Crystal	Symmetry	System	Theory	Result
BeZn₃S₂Se₂	R3m, #160	-	DFT (r2SCAN)	cell length a 3.821 angstrom; unit-cell parameter c 37.49 angstrom; mass per unit volume 4.489 g/cm3; mean nearest-neighbour (NN) spacing 2.286 angstrom
Sn3SiO8	Immm	-	DFT (r2SCAN)	cell length a 6.139 angstrom; lattice constant b 6.540 angstrom; unit-cell parameter c 6.557 angstrom; mass per unit volume 6.462 g/cm3; mean nearest-neighbour (NN) spacing 1.899 angstrom
strontium orthogermanate (Sr₂GeO₄)	Ama2, #40	-1% isotropic strain within the (010) plane	DFT (r2SCAN)	cell length a 7.836 angstrom; lattice constant b 9.470 angstrom; unit-cell parameter c 5.822 angstrom; mass per unit volume 4.794 g/cm3; mean nearest-neighbour (NN) spacing 1.939 angstrom; distance from oxygen to the closest atom in its first coordination shell 1.755 angstrom
GaSnSe₃	P3̄1m, #162	-	r2SCAN+D3(BJ)	cell length a 6.602 angstrom; unit-cell parameter c 6.851 angstrom; mass per unit volume 5.463 g/cm3; mean nearest-neighbour (NN) spacing 2.570 angstrom; distance from selenium to the closest atom in its first coordination shell 2.550 angstrom; d_max from Se to its first coordination shell 2.649 angstrom